Calculated properties

[r2SCAN on HSE06 geometries] hafnon (HfSiO₄), Sb_Hf, charge -2, spin 1/2, about D2d symmetry, nucleus: Si with 4 O at 1.61 to 1.65 Å, 3.03 Å from the atom with the most spin, mean of 2 alike (remark: this charge is never the stable one; the isotropic part lacks core polarization): isotropic ²⁹Si hyperfine coupling a = 1.54 MHz, axial ²⁹Si hyperfine coupling b (A∥ = a + 2b) = -0.21 MHz
[PBEsol on HSE06 geometries] alpha-Al₂O₃ (space group No. 167), Ptᵢ, spin-1/2 center with charge -1 and roughly C1 symmetry (remark: this charge is never the stable one): net spin on all the Al atoms = 0.20 electrons, net spin on all the O atoms = 0.58 electrons, net spin on all the Pt atoms = 0.22 electrons
[r2SCAN+rVV10] bilayer with SnS₂ below and PtSSe above, AbC AcB stacking, PtSSe layered S-Pt-Se from the bottom, site letters run upward, cations lowercase and anions uppercase, layers constrained to equal in-plane lattice constants (remark: not checked against measurements): valence band maximum relative to the vacuum above (at 0.31 of the way from Γ to K) = -5.720 eV, share of the valence band maximum on layer 1 from the bottom = 13 %, share of the valence band maximum on layer 2 from the bottom = 87 %, conduction band minimum relative to the vacuum above (at M) = -4.432 eV, share of the conduction band minimum on layer 1 from the bottom = 95 %, share of the conduction band minimum on layer 2 from the bottom = 5 %
[HSE06 ΔSCF on r2SCAN+rVV10 geometries] hydroxylated hexagonal La2O3(0001), with 10.0 OH per nm², surface O atom (bonded to H and 2 La, and to Zr of the adsorbate; level with the adsorbate-free surface's top heavy atom) beside the adsorbed product of the step O-H* + O-Zr(NEtMe)3* → (O)2Zr(NEtMe)2* + HNEtMe (earlier: Zr(NEtMe)4 binds at O-H and loses NEtMe as HNEtMe), coverage 0.83 per nm² (remark: its lab check passed, but had no case like this; one of several forms of this termination; the surface is metastable, as it has a lower form; the substrate's O line converged slowly; the product may have lower forms; a little less sure, as it converged slowly): core-level O 1s binding-energy shift (relative to the substrate's own line) = 2.78 eV
[r2SCAN-D4//ωB97X-D3(BJ)] gas-phase reaction Hf(CH3)2Cp2 + SiH(NH2)3 → HfH(CH3)2Cp + Si(NH2)3(cyclo[CHCHCHCHCH]), second reactant: a molecular model of a hydride on nitride; surface modeled: silicon nitride (remark: not checked against measurements; the saddle lies below the separated products; another of the model's groups binds in the highest saddle, which may lie too low): activation enthalpy at 298 K (from separated reactants, singlet path) = 134.1 kJ/mol
[r2SCAN+rVV10] Cl-covered Ge(001)-2×1, reaction AsH3(g) + Cl* → AsH2* + HCl(g) (exchange with a surface group; the two bonds swap partners) at a surface Sn atom next to Ge, 2.56 nm² cell: As-Sn distance at the transition state (a bond that the reaction forms) = 2.63 Å, H-Cl distance at the transition state (a bond that the reaction forms) = 1.86 Å, As-H distance at the transition state (a bond that the reaction breaks) = 1.58 Å, Sn-Cl distance at the transition state (a bond that the reaction breaks) = 3.77 Å, lower bound on the transition state's imaginary frequency = 314 cm-1
[PBEsol] polar orthorhombic (Pca21) HfO₂ with Ba on 6.25% of the cation sites and Ta on 12.5% of the cation sites, zero stress, single Hf₂₆Ta₄Ba₂O₆₄ SQS, lowest-energy unconstrained switching path found, 32 f.u. reversed (remark: not checked against measurements): switching barrier = 20.9 meV per formula unit
[PBEsol with a finer k-mesh on r2SCAN+rVV10 geometries] short-circuited Pt/o-Hf₀.₅Zr₀.₅O₂/Pt heterostructure (polar Pca2_1 phase, all layers (111)-oriented), 6 cation planes thick, ordered alloy, fcc Pt strained to fit the film, abrupt single-domain model, polarization counted from cubic fluorite, with 1/2 O added and 1/2 H added for each outermost cation at its top interface, polarized away from the top interface (remark: not checked against measurements; an electrode reconstructed; an electrode reconstructed in the reference capacitor; includes any change in the interface's reconstruction): energy change from the stoichiometric interface (relative to O2 and H2 at 0 K, uncorrected) = -2.07 eV per OH added
[LDA] Sc-doped rutile TiO₂ with 2 Sc replacing Ti and 1 O vacancy per 8 formula units, most energetically favorable configuration examined, (101) film epitaxially constrained to the SnO₂ lattice, symmetry P1 (remark: not checked against measurements; the film keeps a shear from its dopants' order): strain imposed on the film's plane through the basal lattice constant (positive if tensile) = 2.80 %, strain imposed on the film's plane through lattice constant c (positive if tensile) = 5.59 %
[LAK on r2SCAN geometries] amorphous In-Zn oxide (In:Zn = 5:1), O atom (bonded to 4 In at 2.18 to 2.28 Å) (the higher in coupling of 2 such), defect-free, quenched sample 6 (remark: such values missed their lab check; a learned potential made the glass): quadrupole coupling C_Q of ¹⁷O = 1.84 MHz
[HSE06] wurtzite GaN, Ca_Ga-In_Ga pair, charge +1, spin 1, about Cs symmetry, nucleus: N with 4 Ga at 1.93 to 1.95 Å, 2.89 Å from the atom with the most spin, mean of 2 alike: isotropic ¹⁴N hyperfine coupling a = 1.97 MHz, axial ¹⁴N hyperfine coupling b (A∥ = a + 2b) = 1.89 MHz, quadrupole coupling eQVzz/h of ¹⁴N = 0.32 MHz, field-gradient asymmetry η = 0.47, net spin on the atom (in its Voronoi cell) = 0.067 electrons, net s spin on the atom (in its PAW sphere) = 0.002 electrons
[rev-vdW-DF2] CH3 adsorbed on Si-terminated C54-TiSi2(111) precovered with 3.7 N(CH3)2 per nm², 1.36 nm² cell (remark: this method missed its lab check on clean surfaces): adsorption energy (negative if bound) = -1.95 eV, change in adsorption energy from the clean surface (positive if weaker) = 0.23 eV
[B3LYP-D4/C-PCM] the second transition state in the aqueous cleavage of the Zr-O bond of ZrF3-OSi(OH)3 (a cluster model of a silicate of Zr) by H3PO4, 3 further explicit waters, etchant at 1 mol/L, a path on which the metal first binds the new group; at this point: H transfer: Zr-O distance (bond to the leaving group) = 2.230 Å, magnitude of the imaginary frequency = 728 cm-1
[HSE06 on r2SCAN geometries] a-InGaZnO₄ obtained at a quenching rate of 270 K ps⁻¹, O atom (bonded to 1 Ga and 3 Zn; 2.44 Å from the defect) at interstitial H (charge +1; as a hydroxyl; nearest metals Zn at 2.3 Å, Zn at 2.6 Å, In at 2.7 Å, Ga at 2.7 Å and Zn at 2.7 Å) (remark: such values missed their lab check; a learned potential made the glass; the sign means little, as η is near 1): quadrupole coupling C_Q of ¹⁷O = -1.63 MHz
[optB88-vdW//rev-vdW-DF2] the reaction Ni(CH2CHCH2)2(g) + 3 N2H4(g) → Ni(s) + 6 HCN(g) + 8 H2(g) (remark: this method missed its lab check, putting depositions too far uphill): electronic reaction energy = 5.67 eV, reaction free energy with each gas at 1 bar (200 °C) = -2.84 eV, reaction free energy with each gas at 1 bar (300 °C) = -4.19 eV, reaction free energy with each gas at 1 bar (400 °C) = -5.56 eV
[transition-state theory on rev-vdW-DF2 on r2SCAN+rVV10 geometries] one Si atom on free-standing graphene with a six-atom hole (one ring) whose 6 rim atoms are replaced by O (remark: not checked against measurements; bonds of the sheet break open; assumes that the spin changes freely; rough, by a factor of ten or more; no tunnelling): log10 of the rate of crossing the barrier through the sheet in s⁻¹ (from where it lands, 25 °C) = -33.8, log10 of the rate of crossing the barrier through the sheet in s⁻¹ (from where it lands, 400 °C) = -7.7
[LAK on r2SCAN geometries] a-Ga-Zn-O (cation ratio Ga:Zn = 1:1), Zn atom (bonded to 3 O and 1 H; to 3 O without the defect; 1.70 Å from the defect) at an O vacancy holding one H (charge -1; as H on metal; the missing O was bonded to 1 Ga and 3 Zn; nearest metals Zn at 1.7 Å, Zn at 1.9 Å, Ga at 2.2 Å, Zn at 2.6 Å and Ga at 3.2 Å) (remark: such values missed their lab check; a learned potential made the glass; metals trap two of the electrons): quadrupole coupling C_Q of ⁶⁷Zn = 25.3 MHz
[CCSD(T)//ωB97X-D3(BJ)] homogeneous gas reaction in which MoI₄ and SiH₂Cl₂ swap ligands to yield MoHI₃ and SiHCl₂I (remark: not checked against measurements): reaction enthalpy at 298 K = 58.9 kJ/mol
[RPBE//rev-vdW-DF2] Ir(100) with adsorbed CCHCHCC (remark: the same calculation in rev-vdW-DF2 missed its lab check): formation energy (against CH4(g) and H2(g)) = 6.63 eV
[r2SCAN+rVV10] surface-hydroxylated m-HfO₂(1̄11) (2.3 OH_t and 2.3 OH_br per nm²), Zr atom (in C7H11NZr; bonded to N and 5 C, and to 4 O of the surface) of the adsorbed product of the step O-H* + O-Zr(C5H5)(NMe2)2* → (O)2Zr(C5H5)(NMe2)* + HNMe2 (earlier: ZrCp(NMe2)3 binds at O-H and loses NMe2 as HNMe2), at a coverage of 0.76/nm² (remark: the product may have lower forms): bond length Zr-N = 2.29 Å, shortest bond length Zr-C = 2.52 Å, longest bond length Zr-C = 2.57 Å, shortest bond length Zr-O (to the surface) = 1.93 Å, longest bond length Zr-O (to the surface) = 2.61 Å, height above the adsorbate-free surface's top heavy atom = 0.5 Å
[PW6B95-D3(BJ)//ωB97X-D3(BJ)] the product complex of the gas-phase abstraction Cu(iPr-amd) + O → Cu(CH3CH(CH2)NC(CH3)NCH(CH3)CH3) + OH, triplet; iPr-amd: N,N'-diisopropylacetamidinate (remark: not checked against measurements): enthalpy at 298 K relative to the separated reactants = -287.6 kJ/mol
[r2SCAN-D4/SMD//B3LYP-D4] cleavage of the Zr–O bond by H₂O₂ (O–O bond retained) in water for the Zr(OH)₂F-OZr(OH)₃ cluster model of ZrO₂, 3 additional explicit water molecules, 1 M etchant, pathway in which the metal first binds the incoming group (remark: this method missed its lab check; the change with temperature is unreliable; the metal has fewer neighbors than in many solids, so may react far more easily than its film; the metal may hold too few waters; ωB97M-V's barriers on metals are below measured ones; forms with a further bridge, which can be much lower, were left out): log10 of the Eyring rate per bond in s⁻¹ (80 °C, 1 mol/L of etchant) = 5.5
[r2SCAN with HSE06 band edges] zinc blende CdS (space group No. 216), Feᵢ, using elemental reference phases for the atomic chemical potentials (remark: a lower state may be missing; not checked against measurements): formation energy with Fermi level in mid gap = 0.89 eV, most stable charge with Fermi level in mid gap = 2 e
[r2SCAN] amorphous In-Ga-Zn-O (In:Ga:Zn = 3:2:1), O atom (bonded to 2 Ga and 2 Zn; 3.96 Å from the defect) at interstitial H (charge +1; as a hydroxyl; nearest metals In at 2.5 Å, Zn at 2.5 Å, Zn at 2.8 Å, In at 2.9 Å and In at 3.0 Å) (remark: not checked against measurements; a learned potential made the glass; without the cell's charged background, about 0.2 eV higher per unit of positive charge; with the core hole its sign may differ): initial-state O 1s binding-energy shift (relative to its element's mean in the defect-free film) = 0.28 eV, initial-state O 1s binding-energy shift (relative to the same atom without the defect) = 0.36 eV